Simulation summary

Within HISS, Pd on the Ge site (Pd_Ge) in tetragonal GeO2 (spin-polarized, total moment 0 μB at charge state 0 and 1 μB at charge state -1) (remark: this method missed its lab check) is found to have a transition level above valence band (0/-1) of 3.27 eV and a transition level below conduction band (0/-1) of 1.77 eV.
Ir on the Al site (Ir_Al) in Al2SbAs (P-4m2) (ordered alloy) was studied in G0W0@r2SCAN + r2SCAN+rVV10 relaxation energies (remark: spin-orbit coupling matters here, and is left out; less sure for a partly filled d or f shell; not converged with the cell's size; not checked against measurements), where its transition level above valence band (+1/0) equals 0.48 eV.
As on the O site (As_O) in alpha-Al2O3 was studied in HSE06 (remark: an unsure finite-size correction; the host's gap may be too narrow; not checked against measurements), where its transition level above valence band (+5/+4) equals 2.25 eV and its transition level below conduction band (+5/+4) equals 5.87 eV.
Within DD-r2SCAN, Pt on Ga's site in zinc-blende GaP (F-43m) (net spin 2 μB at charge +1 and 3 μB at charge 0) (remark: the spin is unsure) is found to have a transition level above valence band (+1/0) of 0.33 eV and a transition level below conduction band (+1/0) of 2.02 eV.
A S substitutional (S_Ge) in Ge-I (ground-state configuration in each charge state) was studied in r²SCAN, where its transition level above valence band (+1/0) equals 0.36 eV, its pressure coefficient of the transition level's height above the valence band (+1/0) equals -18 meV/GPa and its pressure coefficient of the transition level's depth below the conduction band (+1/0) equals 64 meV/GPa. In the lab, Ge (Fd-3m) shows a defect level below the conduction band of 0.3 eV (for S, donor (+/0), substitutional).
Within r2SCAN with HSE06 band edges, Cr at an interstitial site (Cr_i) in HfZrO4 (P-1) (ordered alloy) (remark: a lower state may be missing; less sure for a partly filled d or f shell; the host's gap may be too narrow) is found to have a transition level above valence band (+2/+1) of 3.47 eV and a transition level below conduction band (+2/+1) of 1.90 eV.
K on the Ga site (K_Ga) in Ga3AlP4 (P-43m) (ordered alloy) was studied in DD-RSH-CAM, where its transition level above valence band (+1/0) equals 0.33 eV, its transition level below conduction band (+1/0) equals 2.05 eV, its transition level above valence band (0/-1) equals 0.93 eV, its transition level below conduction band (0/-1) equals 1.45 eV, its transition level above valence band (-1/-2) equals 1.26 eV and its transition level below conduction band (-1/-2) equals 1.11 eV.
The Ga-vacancy pair (Ga_Al–V_Al) in wurtzite AlN (spin-polarized, total moment 2 μB at charge state -1 and 1 μB at charge state -2) was studied in DD-r2SCAN, where its transition level above valence band (-1/-2) equals 2.93 eV and its transition level below conduction band (-1/-2) equals 3.72 eV.
Within HISS, In on Zn's site next to a vacancy of Zn in wurtzite ZnO (P63mc) (net spin 1 μB at charge 0 and 0 μB at charge -1) (remark: this method missed its lab check) is found to have a transition level above valence band (0/-1) of 1.34 eV and a transition level below conduction band (0/-1) of 2.12 eV.
Br on the S site (Br_S) in 1T-HfS2 was studied in HSE06 (remark: a less sure level; may be too deep; this method missed its lab check), where its transition level above valence band (+1/0) equals 1.72 eV and its transition level below conduction band (+1/0) equals 0.14 eV.
The Hf-F pair (Hf_Si–F_i) in alpha-quartz SiO2 (spin state with total moment 0 μB for defect charge +1 and 1 μB for defect charge 0, metastable form of the defect at charge +1) was studied in HISS (remark: the same atoms are lower as another defect; this method missed its lab check), where its transition level above valence band (+1/0) equals 0.82 eV and its transition level below conduction band (+1/0) equals 8.16 eV.
Within r2SCAN+rVV10 with HSE06 band edges + a hydrogenic model with r2SCAN's band mass, interstitial Na in Bi3SbTe6 (R-3m) (an ordered alloy) (remark: a lower state may be missing; spin-orbit coupling matters here, and is left out; this method missed its lab check) is found to have a transition level above valence band (+1/0) of 0.70 eV and a transition level below conduction band (+1/0) of 0.00 eV.
A vacancy of N in h-BN (P63/mmc) (net spin 0 μB at charge +1 and 1 μB at charge 0) was studied in HISS (remark: this method missed its lab check), where its transition level above valence band (+1/0) equals 3.89 eV and its transition level below conduction band (+1/0) equals 2.37 eV.
Sb on the Se site (Sb_Se) in Ge4SeS3 (P-1) (ordered alloy) was studied in DD-RSH-CAM (remark: may be too deep; this method missed its lab check), where its transition level above valence band (0/-1) equals 0.48 eV and its transition level below conduction band (0/-1) equals 1.09 eV.
Ir on the Zn site (Ir_Zn) in zinc-blende ZnTe was studied in G0W0@r2SCAN + r2SCAN+rVV10 relaxation energies (remark: spin-orbit coupling matters here, and is left out; less sure for a partly filled d or f shell; a charge may not be stable; a doubtful quasiparticle; not converged with the cell's size; not checked against measurements), where its transition level above valence band (+2/+1) equals 0.32 eV.
Within r²SCAN, C on Si's site next to vanadium (V, which isn't a vacancy) on Si's site in 4H-SiC (P63mc) (in its lowest form at each charge) (remark: its two charges lie on unlike sites or axes; not checked against measurements) is found to have a transition level above valence band (+1/0) of 0.79 eV, a pressure coefficient of the transition level's height above the valence band (+1/0) of 8 meV/GPa and a pressure coefficient of the transition level's depth below the conduction band (+1/0) of -6 meV/GPa.
Within DD-RSH-CAM, As on the O site (As_O) in α-Ga2O3 (R-3c) (remark: an unsure finite-size correction; the carriers may be the host's own; a charge may not be stable; the host's gap may be too wide; this method missed its lab check) is found to have a transition level above valence band (+7/+5) of 1.48 eV and a transition level below conduction band (+7/+5) of 4.42 eV.
Mo on the C site (Mo_C) in Si2CN4 (Aea2) was studied in HSE06 (remark: less sure for a partly filled d or f shell; the carriers may be the host's own; a charge may not be stable; the host's gap may be too narrow), where its transition level above valence band (-2/-3) equals 4.89 eV and its transition level below conduction band (-2/-3) equals 0.89 eV.
Au on the W site (Au_W) in WO3 (P21/c) was studied in DD-RSH-CAM (remark: spin-orbit coupling matters here, and is left out; less sure for a partly filled d or f shell), where its transition level above valence band (0/-3) equals 2.41 eV and its transition level below conduction band (0/-3) equals 1.45 eV.
Within r²SCAN, In on Hf's site next to Nb on Hf's site in monoclinic HfO2 (P21/c) (net spin 0 μB at charge 0 and 1 μB at charge -1) (remark: this method missed its lab check) is found to have a transition level above valence band (0/-1) of 3.38 eV and a transition level below conduction band (0/-1) of 1.21 eV.
Within HISS, the Be-vacancy pair (Be_Ga–V_N) in wurtzite GaN (spin-polarized, total moment 1 μB at charge state +1 and 0 μB at charge state 0) (remark: one charge is never the lowest (negative U); this method missed its lab check) is found to have a transition level above valence band (+1/0) of 1.37 eV and a transition level below conduction band (+1/0) of 2.69 eV.
Within G0W0@r2SCAN + r2SCAN relaxation energies, Er on the Zn site (Er_Zn) in Zn4SeS3 (P-43m) (ordered alloy) (remark: a charge may not be stable; the host's gap may be too narrow; the carriers may be the host's own; not converged with the cell's size; not checked against measurements; 4f levels left out) is found to have a transition level above valence band (+1/-1) of 3.28 eV.
Within r²SCAN, Fe on the La site (Fe_La) in hexagonal La2O3 (P-3m1) (spin-polarized, total moment 5 μB at charge state +4 and 4 μB at charge state +3) (remark: the same atoms are lower as another defect; the spin is unsure; may be a broken-symmetry spin state; one charge would lose its carrier to a band; the host itself traps this carrier about as well; this method missed its lab check) is found to have a transition level above valence band (+4/+3) of -0.05 eV and a transition level below conduction band (+4/+3) of 4.28 eV.
Se on As's site next to a vacancy of As in zinc-blende GaAs (F-43m) (net spin 1 μB at charge -1 and 0 μB at charge -2, in a metastable form at charge -1) was studied in HSE06 (remark: one charge is never the lowest (negative U); the same atoms are lower as another defect; it has rearranged away from the named sites), where its transition level above valence band (-1/-2) equals 0.61 eV and its transition level below conduction band (-1/-2) equals 0.73 eV.